Relaxed structures from a DFT study of these cases:
- the reaction Zr(dmae)2* + F* + Hdmae(g) → Zr(dmae)3* + HF(g) (dmae = 2-dimethylaminoethoxide) at the added Zr atom (originally bonded to 6 F) on β-ZrF4(100) with one added ZrF4 unit
- the reaction Zr(dmae)3* + F* → ZrF(dmae)3(g) (dmae = 2-dimethylaminoethoxide) at the added Zr atom (originally bonded to 6 F) on β-ZrF4(100) with one added ZrF4 unit
- the reaction Zr* + 4 F* → ZrF4(g) at the added Zr atom (originally bonded to 6 F) on β-ZrF4(100) with one added ZrF4 unit
- the reaction Zr* + 4 F* + 3 Hdmae(g) → ZrF(dmae)3(g) + 3 HF(g) (dmae = 2-dimethylaminoethoxide) at the added Zr atom (originally bonded to 6 F) on β-ZrF4(100) with one added ZrF4 unit
- the etch reaction ZrF4(s) + 3 Hdmae(g) → ZrF(dmae)3(g) + 3 HF(g) (dmae = 2-dimethylaminoethoxide) of bulk ZrF4 (C2/c)
- the added Zr atom (originally bonded to 6 F) carrying 2 dmae (the surface has 2 F fewer; dmae = 2-dimethylaminoethoxide) on β-ZrF4(100) with one added ZrF4 unit
- the added Zr atom (originally bonded to 6 F) carrying 3 dmae (the surface has 3 F fewer; dmae = 2-dimethylaminoethoxide) on β-ZrF4(100) with one added ZrF4 unit

They can include metastable forms and reference structures, such as a clean host or a free molecule. Learned potentials proposed many of the starting structures, and made any amorphous part.

A slab (C12F129H30N3O3Zr33), relaxed in r2SCAN+rVV10 with the first 54 atoms held:
210
Lattice="12.5928 0 0 3.1541 12.1914 0 0 0 35" pbc="T T F"
F 8.293 0.229 6.013
F 3.203 1.425 6
F 3.574 6.325 6.014
F 11.076 7.521 6
F 10.513 4.226 6.604
F 6.764 6.041 6.618
F 5.794 10.322 6.604
F 14.638 12.137 6.617
F 1.495 4.386 6.896
F 9.369 10.482 6.896
F 5.878 0.895 7.079
F 13.751 6.991 7.079
F 4.005 3.724 7.285
F 11.879 9.819 7.285
Zr 4.113 1.719 7.613
Zr 2.83 5.574 7.57
Zr 11.987 7.815 7.613
Zr 10.704 11.67 7.57
F 10.845 2.102 8.087
F 6.126 8.197 8.088
F 8.74 5.354 8.188
F 4.021 11.45 8.188
F 11.486 5.972 8.32
F 6.767 12.068 8.32
F 4.787 5.819 8.4
F 12.66 11.915 8.4
Zr 11.532 0.152 8.48
Zr 10.416 4.125 8.471
Zr 6.812 6.248 8.48
Zr 5.697 10.221 8.471
F 7.436 0.999 9.049
F 2.662 2.151 9
F 2.717 7.094 9.049
F 10.536 8.247 9.001
F 0.376 1.393 9.327
F 5.309 2.244 9.284
F 8.855 3.015 9.265
F 12.305 3.808 9.312
F 6.688 4.335 9.289
F 8.249 7.488 9.327
F 13.182 8.34 9.285
F 4.135 9.111 9.265
F 7.586 9.904 9.312
F 14.561 10.431 9.289
F 2.225 4.56 9.396
F 10.1 10.656 9.396
F 10.72 0.757 10.428
Zr 7.088 2.545 10.386
Zr 1.327 2.974 10.4
F 10.132 5.055 10.414
F 6.001 6.853 10.428
Zr 2.369 8.641 10.386
Zr 9.201 9.069 10.4
F 5.413 11.15 10.414
F 3.125 3.391 11.448
F 14.097 7.025 11.412
F 3.334 10.188 11.35
F 6.182 0.986 11.466
F 1.842 1.213 11.472
F 8.634 1.621 11.479
F 5.617 3.482 11.548
F 8.035 4.041 11.464
F 9.688 7.287 11.459
F 3.936 7.765 11.533
F 10.981 9.402 11.463
F 8.635 10.745 11.508
F 12.276 2.481 11.568
F 13.45 4.63 11.587
F 7.54 8.559 11.565
F 13.554 9.567 11.62
F 12.222 0.13 12.294
Zr 9.393 5.388 12.347
Zr 4.643 11.471 12.337
Zr 10.596 1.464 12.35
F 10.289 3.479 12.386
F 7.494 6.181 12.364
Zr 5.893 7.554 12.396
F 5.568 9.589 12.466
F 5.086 5.678 12.822
F 11.407 5.67 12.773
F 6.655 11.795 12.769
F 13.018 11.779 12.775
F 10.576 11.302 12.948
Zr 4.275 3.784 13.15
F 12.436 7.867 13.099
Zr 8.676 12.06 13.147
F 4.594 1.782 13.223
Zr 13.425 6.032 13.162
Zr 12.169 9.934 13.174
F 2.704 5.208 13.274
F 2.466 2.791 13.81
F 2.207 7.537 13.848
F 3.579 10.321 13.8
F 1.41 0.519 14.033
F 9.249 1.785 13.955
F 6.266 3.621 13.997
F 8.642 4.342 14.014
F 9.417 6.743 13.978
F 10.562 8.971 14.043
F 8.44 10.141 14.005
F 6.875 1.165 14.076
F 11.768 1.801 14.104
F 13.001 4.091 14.078
F 4.661 7.889 14.09
F 7.154 7.922 14.088
F 13.844 9.698 14.326
F 11.832 10.919 15.034
F 4.813 0.118 15.099
Zr 0.935 2.308 15.084
Zr 7.797 2.728 15.107
F 12.896 6.353 15.134
Zr 8.916 8.401 15.141
F 4.13 4.176 15.154
Zr 3.145 8.844 15.19
F 5.078 9.871 15.632
F 3.401 6.621 15.854
F 2.731 1.502 15.994
F 9.602 3.178 16.07
F 10.67 7.572 16.132
F 5.978 2.299 16.213
F 1.814 3.825 16.248
F 8.195 1.066 16.328
F 7.441 9.265 16.286
F 15.243 10.581 16.328
F 12.098 3.089 16.424
F 7.473 4.311 16.423
F 8.311 6.861 16.39
F 14.116 8.268 16.395
F 9.792 9.884 16.371
F 0.426 0.8 16.479
Zr 4.487 1.105 16.974
Zr 3.306 4.997 17.025
F 5.344 5.294 17.132
Zr 12.461 7.243 17.063
Zr 11.238 11.256 17.05
F 11.481 5.42 17.188
F 3.917 8.591 17.185
F 13.254 11.834 17.161
F 12.094 9.34 17.3
F 6.609 11.494 17.255
F 9.322 12.124 17.267
F 3.915 3.057 17.537
F 14.089 5.982 17.513
F 6.162 7.501 17.458
Zr 5.78 9.545 17.528
Zr 10.609 3.606 17.866
Zr 7.231 5.764 17.893
Zr 15.148 11.884 17.956
F 9.198 5.2 18.208
F 4.393 10.993 18.181
F 11.33 1.586 18.264
F 9.109 2.705 18.678
F 4.483 1.043 18.899
F 3.464 5.232 18.928
F 7.429 9.62 18.854
O 11.17 11.392 18.947
F 12.252 7.3 18.952
H 9.834 8.913 19.133
F 14.437 10.64 19.239
H 2.118 1.444 19.308
F 6.695 4.552 19.256
H 0.667 2.474 19.428
H 3.936 7.236 19.395
F 11.601 3.962 19.474
F 7.585 7.063 19.497
H 3.168 8.818 19.501
O 5.247 8.827 19.491
H 8.713 11.212 19.503
H 6.129 11.625 19.75
C 1.255 1.704 19.919
C 4.007 8.219 19.858
N 0.407 0.513 20.146
H 7.346 0.708 20.143
C 10.129 8.891 20.183
C 10.633 11.812 20.173
H 11.177 9.191 20.251
C 9.267 11.183 20.436
H 11.259 1.682 20.475
H 5.201 5.94 20.579
H 10.029 7.875 20.565
H 3.893 10.687 20.606
Zr 7.012 8.776 20.766
C 5.817 11.622 20.796
H 1.614 2.117 20.869
C 4.294 11.645 20.922
C 11.833 0.908 20.973
N 9.248 9.791 20.961
H 11.353 11.588 20.969
H 11.207 0.032 21.141
H 8.724 11.797 21.157
H 3.102 0.322 21.251
C 3.947 8.113 21.363
O 6.336 10.48 21.457
C 5.361 6.158 21.631
H 3.121 7.454 21.66
H 3.783 9.091 21.814
H 12.178 1.295 21.938
H 6.358 5.83 21.916
N 5.23 7.608 21.892
H 4.06 11.773 21.985
H 4.61 5.609 22.209
F 7.871 7.738 22.181
C 9.69 9.801 22.368
H 10.675 10.27 22.462
H 9.745 8.783 22.739
H 8.969 10.361 22.965
C 5.286 7.846 23.345
H 5.274 8.92 23.535
H 6.205 7.421 23.74
H 4.424 7.38 23.835

A slab (C12F129H30N3O3Zr33), relaxed in r2SCAN+rVV10 with the first 54 atoms held:
210
Lattice="12.5928 0 0 3.1541 12.1914 0 0 0 35" pbc="T T F"
F 8.293 0.229 6.013
F 3.203 1.425 6
F 3.574 6.325 6.014
F 11.076 7.521 6
F 10.513 4.226 6.604
F 6.764 6.041 6.618
F 5.794 10.322 6.604
F 14.638 12.137 6.617
F 1.495 4.386 6.896
F 9.369 10.482 6.896
F 5.878 0.895 7.079
F 13.751 6.991 7.079
F 4.005 3.724 7.285
F 11.879 9.819 7.285
Zr 4.113 1.719 7.613
Zr 2.83 5.574 7.57
Zr 11.987 7.815 7.613
Zr 10.704 11.67 7.57
F 10.845 2.102 8.087
F 6.126 8.197 8.088
F 8.74 5.354 8.188
F 4.021 11.45 8.188
F 11.486 5.972 8.32
F 6.767 12.068 8.32
F 4.787 5.819 8.4
F 12.66 11.915 8.4
Zr 11.532 0.152 8.48
Zr 10.416 4.125 8.471
Zr 6.812 6.248 8.48
Zr 5.697 10.221 8.471
F 7.436 0.999 9.049
F 2.662 2.151 9
F 2.717 7.094 9.049
F 10.536 8.247 9.001
F 0.376 1.393 9.327
F 5.309 2.244 9.284
F 8.855 3.015 9.265
F 12.305 3.808 9.312
F 6.688 4.335 9.289
F 8.249 7.488 9.327
F 13.182 8.34 9.285
F 4.135 9.111 9.265
F 7.586 9.904 9.312
F 14.561 10.431 9.289
F 2.225 4.56 9.396
F 10.1 10.656 9.396
F 10.72 0.757 10.428
Zr 7.088 2.545 10.386
Zr 1.327 2.974 10.4
F 10.132 5.055 10.414
F 6.001 6.853 10.428
Zr 2.369 8.641 10.386
Zr 9.201 9.069 10.4
F 5.413 11.15 10.414
F 3.125 3.388 11.448
F 14.106 7.023 11.414
F 3.334 10.187 11.354
F 6.179 0.985 11.465
F 1.841 1.212 11.473
F 8.632 1.622 11.48
F 8.034 4.043 11.465
F 9.691 7.286 11.456
F 3.937 7.767 11.531
F 10.974 9.405 11.47
F 8.634 10.749 11.505
F 12.275 2.48 11.568
F 5.616 3.476 11.551
F 13.449 4.629 11.587
F 7.544 8.558 11.566
F 13.552 9.571 11.612
F 12.22 0.128 12.296
Zr 9.393 5.391 12.346
Zr 4.643 11.469 12.337
Zr 10.595 1.465 12.351
F 10.286 3.481 12.386
F 7.494 6.183 12.364
Zr 5.894 7.553 12.396
F 5.572 9.588 12.461
F 5.084 5.677 12.813
F 11.406 5.668 12.771
F 6.656 11.795 12.777
F 13.012 11.782 12.768
F 10.573 11.295 12.964
F 12.44 7.867 13.076
Zr 8.679 12.058 13.148
F 4.594 1.781 13.24
Zr 4.274 3.784 13.151
Zr 13.423 6.031 13.162
Zr 12.174 9.932 13.176
F 2.704 5.206 13.272
F 2.465 2.793 13.811
F 3.597 10.318 13.807
F 2.203 7.52 13.87
F 1.408 0.516 14.032
F 9.255 1.797 13.96
F 6.263 3.635 13.998
F 8.636 4.353 14.017
F 9.421 6.752 13.975
F 8.441 10.12 13.99
F 6.885 1.181 14.056
F 11.77 1.802 14.101
F 13.006 4.098 14.089
F 4.655 7.885 14.082
F 7.147 7.917 14.094
F 10.588 8.966 14.075
F 13.86 9.694 14.313
F 11.864 10.929 15.029
F 4.85 0.094 15.107
Zr 0.935 2.297 15.084
Zr 7.792 2.739 15.105
F 12.848 6.375 15.119
Zr 8.911 8.402 15.146
F 4.135 4.192 15.156
Zr 3.152 8.842 15.197
F 5.097 9.845 15.644
F 3.427 6.631 15.877
F 2.748 1.485 15.971
F 9.585 3.208 16.074
F 5.977 2.289 16.199
F 10.63 7.58 16.177
F 8.203 1.073 16.316
F 1.811 3.798 16.257
F 7.451 9.251 16.311
F 9.791 9.921 16.348
F 15.264 10.587 16.321
F 12.085 3.08 16.415
F 7.438 4.311 16.448
F 8.291 6.842 16.381
F 14.113 8.277 16.393
F 0.442 0.803 16.491
Zr 4.489 1.095 16.976
Zr 3.291 4.986 17.024
Zr 11.249 11.27 17.038
Zr 12.451 7.25 17.056
F 5.319 5.292 17.236
F 11.475 5.419 17.19
F 3.917 8.603 17.201
F 6.622 11.48 17.246
F 13.273 11.837 17.154
F 12.085 9.347 17.296
F 9.339 12.144 17.302
F 3.925 3.046 17.518
F 14.068 5.982 17.456
F 6.174 7.494 17.485
Zr 5.782 9.539 17.555
Zr 10.615 3.598 17.868
Zr 7.241 5.767 17.918
Zr 15.158 11.871 17.967
F 9.198 5.195 18.219
F 4.415 11.005 18.188
F 11.348 1.582 18.277
F 9.108 2.693 18.666
F 4.451 1.042 18.9
F 3.322 5.159 18.929
F 12.279 7.294 18.948
F 7.432 9.629 18.868
O 11.217 11.431 18.936
H 3.452 7.848 19.105
H 9.83 8.947 19.059
F 14.478 10.579 19.209
F 6.715 4.601 19.332
H 2.073 1.494 19.392
H 13.186 2.479 19.533
F 11.578 3.97 19.487
F 7.633 7.076 19.541
O 5.256 8.802 19.519
H 8.729 11.22 19.472
H 6.086 11.63 19.731
H 7.286 0.773 20.034
C 1.197 1.709 20.003
C 4.06 8.156 19.954
H 4.904 6.2 20.122
C 10.172 8.925 20.094
H 11.221 9.226 20.12
C 10.631 11.889 20.126
N 0.382 0.486 20.185
C 9.294 11.208 20.397
H 11.177 1.576 20.484
H 10.096 7.906 20.476
H 3.454 8.858 20.535
H 3.886 10.675 20.708
C 4.442 6.949 20.763
Zr 7.062 8.789 20.797
C 5.812 11.627 20.786
N 9.324 9.815 20.917
H 11.345 11.751 20.945
C 11.777 0.826 20.991
H 1.535 2.097 20.971
C 4.295 11.647 20.97
H 8.739 11.802 21.126
H 14.342 12.114 21.145
H 3.112 0.328 21.226
H 3.557 6.481 21.212
O 6.353 10.489 21.428
H 6.54 5.53 21.527
N 5.434 7.305 21.797
H 12.085 1.225 21.963
H 4.099 11.817 22.036
C 6.013 6.051 22.325
C 9.855 9.829 22.293
H 10.846 10.293 22.317
F 7.878 8.045 22.405
H 4.326 8.946 22.544
H 5.207 5.407 22.696
H 9.933 8.813 22.666
C 4.805 8.04 22.911
H 9.176 10.389 22.936
H 6.704 6.281 23.13
H 4.057 7.408 23.404
H 5.574 8.318 23.63

A slab (C12F129H30N3O3Zr33), relaxed in r2SCAN+rVV10 with the first 54 atoms held:
210
Lattice="12.5928 0 0 3.1541 12.1914 0 0 0 35" pbc="T T F"
F 8.293 0.229 6.013
F 3.203 1.425 6
F 3.574 6.325 6.014
F 11.076 7.521 6
F 10.513 4.226 6.604
F 6.764 6.041 6.618
F 5.794 10.322 6.604
F 14.638 12.137 6.617
F 1.495 4.386 6.896
F 9.369 10.482 6.896
F 5.878 0.895 7.079
F 13.751 6.991 7.079
F 4.005 3.724 7.285
F 11.879 9.819 7.285
Zr 4.113 1.719 7.613
Zr 2.83 5.574 7.57
Zr 11.987 7.815 7.613
Zr 10.704 11.67 7.57
F 10.845 2.102 8.087
F 6.126 8.197 8.088
F 8.74 5.354 8.188
F 4.021 11.45 8.188
F 11.486 5.972 8.32
F 6.767 12.068 8.32
F 4.787 5.819 8.4
F 12.66 11.915 8.4
Zr 11.532 0.152 8.48
Zr 10.416 4.125 8.471
Zr 6.812 6.248 8.48
Zr 5.697 10.221 8.471
F 7.436 0.999 9.049
F 2.662 2.151 9
F 2.717 7.094 9.049
F 10.536 8.247 9.001
F 0.376 1.393 9.327
F 5.309 2.244 9.284
F 8.855 3.015 9.265
F 12.305 3.808 9.312
F 6.688 4.335 9.289
F 8.249 7.488 9.327
F 13.182 8.34 9.285
F 4.135 9.111 9.265
F 7.586 9.904 9.312
F 14.561 10.431 9.289
F 2.225 4.56 9.396
F 10.1 10.656 9.396
F 10.72 0.757 10.428
Zr 7.088 2.545 10.386
Zr 1.327 2.974 10.4
F 10.132 5.055 10.414
F 6.001 6.853 10.428
Zr 2.369 8.641 10.386
Zr 9.201 9.069 10.4
F 5.413 11.15 10.414
F 14.102 7.024 11.414
F 3.334 10.187 11.353
F 6.182 0.986 11.466
F 1.841 1.214 11.472
F 8.634 1.621 11.479
F 3.123 3.39 11.451
F 5.616 3.481 11.548
F 8.035 4.042 11.465
F 9.689 7.286 11.458
F 3.937 7.766 11.532
F 10.979 9.402 11.464
F 8.635 10.746 11.507
F 12.274 2.482 11.568
F 13.45 4.631 11.586
F 7.542 8.558 11.566
F 13.553 9.569 11.615
F 12.222 0.13 12.294
Zr 9.393 5.39 12.347
Zr 4.644 11.47 12.337
Zr 10.595 1.465 12.351
F 10.287 3.481 12.389
F 7.493 6.182 12.363
Zr 5.894 7.554 12.396
F 5.57 9.589 12.464
F 5.084 5.678 12.82
F 11.406 5.67 12.771
F 6.657 11.797 12.769
F 13.016 11.781 12.773
F 10.576 11.3 12.949
F 12.438 7.867 13.088
Zr 8.678 12.059 13.148
F 4.598 1.783 13.228
Zr 4.275 3.784 13.151
Zr 13.424 6.031 13.162
Zr 12.171 9.932 13.173
F 2.703 5.205 13.278
F 2.473 2.789 13.82
F 3.591 10.32 13.806
F 2.206 7.529 13.859
F 1.411 0.518 14.031
F 9.248 1.795 13.957
F 6.267 3.624 13.995
F 8.636 4.351 14.018
F 9.418 6.747 13.977
F 8.441 10.135 14.002
F 6.879 1.167 14.076
F 11.765 1.798 14.104
F 13.003 4.087 14.079
F 4.661 7.888 14.087
F 7.152 7.92 14.091
F 10.571 8.971 14.055
F 13.851 9.697 14.319
F 11.846 10.927 15.026
F 4.818 0.111 15.1
Zr 0.933 2.299 15.084
Zr 7.794 2.737 15.11
F 12.87 6.359 15.123
Zr 8.913 8.402 15.146
F 4.144 4.188 15.156
Zr 3.152 8.843 15.194
F 5.09 9.859 15.646
F 3.418 6.626 15.865
F 2.728 1.486 15.995
F 9.595 3.205 16.07
F 10.654 7.575 16.146
F 5.979 2.294 16.207
F 1.814 3.812 16.243
F 8.208 1.076 16.324
F 7.445 9.256 16.3
F 15.257 10.576 16.329
F 12.094 3.083 16.425
F 8.308 6.852 16.396
F 14.115 8.271 16.392
F 9.794 9.898 16.361
F 0.421 0.795 16.48
F 7.45 4.314 16.451
Zr 4.487 1.099 16.973
Zr 3.296 4.989 17.02
Zr 11.248 11.266 17.038
Zr 12.455 7.246 17.056
F 5.327 5.296 17.22
F 11.472 5.419 17.191
F 3.926 8.59 17.192
F 13.27 11.828 17.15
F 12.089 9.344 17.299
F 6.621 11.485 17.26
F 9.333 12.132 17.27
F 3.921 3.049 17.52
F 14.072 5.981 17.47
F 6.183 7.496 17.487
Zr 5.783 9.541 17.553
Zr 10.612 3.599 17.869
Zr 7.242 5.768 17.921
Zr 15.154 11.871 17.966
F 9.199 5.197 18.229
F 4.407 10.998 18.186
F 11.334 1.579 18.272
F 9.101 2.699 18.664
F 4.482 1.047 18.897
F 3.342 5.172 18.925
F 12.269 7.293 18.947
F 7.439 9.623 18.864
O 11.205 11.438 18.932
H 3.448 7.864 19.106
H 9.836 8.95 19.066
F 14.47 10.598 19.227
H 2.09 1.479 19.343
F 6.703 4.607 19.334
H 13.214 2.481 19.476
F 11.581 3.963 19.487
F 7.632 7.075 19.548
O 5.259 8.808 19.515
H 8.727 11.225 19.477
H 6.095 11.628 19.714
H 7.292 0.776 20.047
C 1.222 1.715 19.957
C 4.058 8.173 19.953
H 4.891 6.214 20.13
C 10.175 8.929 20.102
H 11.223 9.232 20.13
C 10.63 11.89 20.13
N 0.398 0.504 20.168
C 9.293 11.212 20.402
H 11.21 1.619 20.477
H 10.099 7.911 20.485
H 3.457 8.883 20.531
H 3.892 10.694 20.707
C 4.433 6.968 20.768
Zr 7.064 8.793 20.795
C 5.824 11.634 20.771
H 1.573 2.12 20.913
N 9.323 9.819 20.922
H 11.349 11.74 20.943
C 11.806 0.867 20.984
C 4.307 11.667 20.959
H 8.74 11.806 21.133
H 3.131 0.336 21.202
H 3.545 6.506 21.218
H 14.362 12.164 21.155
O 6.359 10.498 21.42
H 6.524 5.542 21.536
N 5.426 7.322 21.802
H 12.131 1.273 21.948
H 4.117 11.846 22.024
C 5.999 6.067 22.333
C 9.849 9.834 22.3
H 10.836 10.305 22.329
F 7.876 8.047 22.405
H 4.325 8.97 22.543
H 5.189 5.428 22.704
H 9.931 8.818 22.672
C 4.801 8.064 22.913
H 9.163 10.389 22.941
H 6.69 6.295 23.137
H 4.051 7.437 23.409
H 5.571 8.342 23.63

A slab (C12F129H30N3O3Zr33), relaxed in r2SCAN+rVV10 with the first 54 atoms held:
210
Lattice="12.5928 0 0 3.1541 12.1914 0 0 0 35" pbc="T T F"
F 8.293 0.229 6.013
F 3.203 1.425 6
F 3.574 6.325 6.014
F 11.076 7.521 6
F 10.513 4.226 6.604
F 6.764 6.041 6.618
F 5.794 10.322 6.604
F 14.638 12.137 6.617
F 1.495 4.386 6.896
F 9.369 10.482 6.896
F 5.878 0.895 7.079
F 13.751 6.991 7.079
F 4.005 3.724 7.285
F 11.879 9.819 7.285
Zr 4.113 1.719 7.613
Zr 2.83 5.574 7.57
Zr 11.987 7.815 7.613
Zr 10.704 11.67 7.57
F 10.845 2.102 8.087
F 6.126 8.197 8.088
F 8.74 5.354 8.188
F 4.021 11.45 8.188
F 11.486 5.972 8.32
F 6.767 12.068 8.32
F 4.787 5.819 8.4
F 12.66 11.915 8.4
Zr 11.532 0.152 8.48
Zr 10.416 4.125 8.471
Zr 6.812 6.248 8.48
Zr 5.697 10.221 8.471
F 7.436 0.999 9.049
F 2.662 2.151 9
F 2.717 7.094 9.049
F 10.536 8.247 9.001
F 0.376 1.393 9.327
F 5.309 2.244 9.284
F 8.855 3.015 9.265
F 12.305 3.808 9.312
F 6.688 4.335 9.289
F 8.249 7.488 9.327
F 13.182 8.34 9.285
F 4.135 9.111 9.265
F 7.586 9.904 9.312
F 14.561 10.431 9.289
F 2.225 4.56 9.396
F 10.1 10.656 9.396
F 10.72 0.757 10.428
Zr 7.088 2.545 10.386
Zr 1.327 2.974 10.4
F 10.132 5.055 10.414
F 6.001 6.853 10.428
Zr 2.369 8.641 10.386
Zr 9.201 9.069 10.4
F 5.413 11.15 10.414
F 14.095 7.027 11.41
F 3.331 10.187 11.354
F 6.193 0.983 11.467
F 1.841 1.214 11.467
F 8.635 1.622 11.481
F 3.119 3.396 11.457
F 5.619 3.495 11.539
F 8.035 4.042 11.468
F 9.684 7.285 11.465
F 3.936 7.764 11.533
F 10.984 9.399 11.456
F 8.642 10.733 11.528
F 12.276 2.479 11.567
F 13.442 4.637 11.576
F 7.539 8.556 11.56
F 13.547 9.562 11.615
F 12.221 0.128 12.304
Zr 4.643 11.471 12.338
Zr 10.593 1.462 12.353
F 10.287 3.476 12.382
Zr 9.391 5.384 12.353
F 7.489 6.178 12.371
Zr 5.896 7.556 12.387
F 5.57 9.589 12.46
F 5.085 5.684 12.822
F 11.401 5.668 12.779
F 6.66 11.794 12.75
F 13.016 11.776 12.785
F 10.576 11.309 12.947
F 12.428 7.859 13.108
F 4.605 1.791 13.181
Zr 4.288 3.79 13.15
Zr 13.424 6.03 13.152
Zr 12.159 9.927 13.171
Zr 8.672 12.069 13.159
F 2.7 5.199 13.276
F 2.505 2.785 13.835
F 2.22 7.524 13.84
F 3.592 10.311 13.809
F 1.434 0.539 14.014
F 9.242 1.782 13.966
F 6.281 3.607 13.997
F 12.996 4.075 14.046
F 8.661 4.332 14.029
F 9.4 6.734 13.989
F 10.527 8.973 14.024
F 6.86 1.15 14.122
F 11.763 1.82 14.095
F 4.681 7.89 14.088
F 7.159 7.938 14.08
F 8.437 10.184 14.064
F 13.837 9.679 14.302
F 11.812 10.896 15.04
F 4.718 0.188 15.084
Zr 0.941 2.33 15.069
Zr 7.807 2.731 15.138
F 12.908 6.321 15.126
F 4.154 4.199 15.152
Zr 8.897 8.395 15.152
Zr 3.162 8.811 15.191
F 5.045 9.877 15.679
F 3.44 6.663 15.861
F 2.647 1.516 16.093
F 9.616 3.145 16.126
F 10.687 7.56 16.098
F 5.962 2.312 16.242
F 1.833 3.877 16.191
F 0.318 0.75 16.324
F 8.163 1.059 16.346
F 7.406 9.256 16.297
F 15.154 10.537 16.275
F 7.489 4.315 16.432
F 8.32 6.872 16.433
F 14.113 8.241 16.371
F 9.776 9.824 16.414
F 12.132 3.068 16.47
Zr 4.462 1.122 16.992
Zr 3.33 5.025 17.026
Zr 12.459 7.224 17.049
Zr 11.185 11.241 17.037
F 5.375 5.311 17.087
F 13.209 11.88 17.125
F 11.464 5.413 17.196
F 9.273 12.079 17.188
F 3.886 8.641 17.251
F 12.109 9.342 17.289
F 6.583 11.513 17.284
F 14.095 5.971 17.5
F 6.138 7.528 17.532
F 3.896 3.087 17.572
Zr 5.776 9.585 17.589
Zr 15.094 11.868 17.806
Zr 10.672 3.568 17.933
Zr 7.231 5.771 17.924
F 9.18 5.093 18.249
F 4.328 11.075 18.205
F 11.615 1.555 18.436
F 9.251 2.534 18.708
F 4.585 1.037 18.904
F 3.537 5.387 18.898
F 12.292 7.294 18.939
F 7.472 9.646 18.865
O 11.153 11.393 18.919
H 9.838 8.932 19.059
F 6.65 4.559 19.265
F 14.514 11.059 19.441
F 11.656 4.008 19.504
F 7.621 7.067 19.488
H 3.753 7.569 19.554
O 5.28 8.963 19.561
H 0.977 2.148 19.742
H 3.23 9.25 19.712
H 8.758 11.263 19.666
H 2.756 2.142 19.832
C 3.993 8.531 20.009
C 10.18 8.844 20.09
H 11.235 9.12 20.134
C 10.755 11.727 20.222
H 7.528 0.626 20.29
C 1.836 2.032 20.403
H 10.078 7.81 20.418
H 5.077 6.198 20.495
C 9.388 11.134 20.543
Zr 7.085 8.818 20.799
H 11.531 11.401 20.923
N 1.806 0.721 21.046
N 9.354 9.706 20.962
H 1.788 2.854 21.141
H 3.861 0.776 21.249
H 12.317 0.81 21.169
H 8.936 11.706 21.355
C 4.037 8.442 21.513
C 5.227 6.314 21.565
C 0.578 0.583 21.81
H 6.172 5.852 21.841
O 6.62 10.381 21.802
C 2.989 0.6 21.884
N 5.263 7.742 21.943
H 3.142 7.931 21.894
H 4.075 9.447 21.94
H 4.401 5.808 22.077
F 7.936 7.609 22.074
H 3.607 11.753 22.173
C 9.855 9.597 22.345
H 10.86 10.022 22.428
H 9.882 8.552 22.637
C 6.323 11.476 22.623
H 0.544 1.271 22.676
H 2.989 1.39 22.667
H 9.182 10.134 23.014
H 5.428 11.245 23.215
H 7.144 11.616 23.339
C 5.403 7.845 23.404
H 6.315 7.34 23.711
H 5.46 8.895 23.689
H 4.54 7.383 23.898

A molecule (C12FH30N3O3Zr), relaxed in r2SCAN+rVV10:
50
C12FH30N3O3Zr
Zr 0.022 -0.352 -0.543
F 0.088 -2.278 -0.972
O -1.273 0.31 -1.922
C -1.309 1.516 -2.62
C -0.097 2.362 -2.245
N 0.139 2.256 -0.798
C -0.926 2.912 -0.039
C 1.422 2.858 -0.446
H -1.299 1.344 -3.705
H -2.243 2.054 -2.396
H 0.791 1.959 -2.734
H -0.23 3.412 -2.553
H -1.883 2.438 -0.249
H -0.717 2.81 1.024
H -0.998 3.98 -0.295
H 2.213 2.348 -0.994
H 1.443 3.932 -0.686
H 1.59 2.741 0.626
O 1.76 0.035 -1.518
C 3.014 -0.535 -1.331
C 2.934 -1.626 -0.265
N 2.043 -1.174 0.814
C 2.649 -0.087 1.583
C 1.712 -2.28 1.709
H 3.393 -0.98 -2.262
H 3.745 0.237 -1.036
H 2.48 -2.519 -0.695
H 3.932 -1.885 0.124
H 2.899 0.74 0.92
H 1.929 0.266 2.32
H 3.565 -0.423 2.089
H 1.221 -3.068 1.14
H 2.61 -2.688 2.194
H 1.034 -1.916 2.483
O -0.389 0.264 1.354
C -1.61 0.231 2.028
C -2.712 -0.266 1.097
N -2.195 -1.375 0.29
C -1.936 -2.555 1.116
C -3.128 -1.733 -0.779
H -1.889 1.229 2.4
H -1.538 -0.417 2.915
H -2.99 0.527 0.398
H -3.614 -0.556 1.661
H -1.209 -2.32 1.891
H -1.524 -3.34 0.485
H -2.86 -2.912 1.594
H -4.072 -2.12 -0.369
H -3.319 -0.859 -1.397
H -2.667 -2.5 -1.402

A molecule (C12FH30N3O3Zr), relaxed in r2SCAN+rVV10:
50
C12FH30N3O3Zr
Zr 0.459 0.14 0.038
F -1.357 0.64 -0.599
O 1.417 -1.624 0.281
C 1.575 -2.651 -0.641
C 1.282 -2.128 -2.042
N 0.061 -1.307 -2.003
C -0.066 -0.496 -3.215
C -1.139 -2.133 -1.86
H 2.601 -3.045 -0.621
H 0.914 -3.5 -0.396
H 1.193 -2.942 -2.778
H 2.093 -1.464 -2.344
H -0.211 -1.129 -4.102
H 0.834 0.101 -3.339
H -0.926 0.166 -3.108
H -2.005 -1.479 -1.77
H -1.269 -2.795 -2.727
H -1.065 -2.746 -0.964
O 1.82 0.9 -1.244
C 1.914 2.195 -1.75
C 0.721 3.016 -1.275
N 0.478 2.71 0.139
C 1.574 3.203 0.979
C -0.785 3.287 0.595
H 1.926 2.191 -2.851
H 2.858 2.661 -1.434
H -0.174 2.714 -1.824
H 0.881 4.095 -1.435
H 2.502 2.695 0.723
H 1.348 2.976 2.017
H 1.705 4.287 0.852
H -0.757 4.386 0.568
H -1.595 2.926 -0.035
H -0.966 2.966 1.622
O 0.781 0.605 1.961
C 0.433 -0.154 3.075
C -1.038 -0.504 2.967
N -1.294 -1.244 1.719
C -0.928 -2.649 1.905
C -2.712 -1.151 1.37
H 0.6 0.414 4.001
H 1.049 -1.063 3.138
H -1.602 0.431 2.918
H -1.397 -1.075 3.84
H 0.139 -2.735 2.097
H -1.153 -3.213 1.001
H -1.494 -3.097 2.736
H -3.351 -1.543 2.176
H -2.97 -0.113 1.171
H -2.905 -1.727 0.466
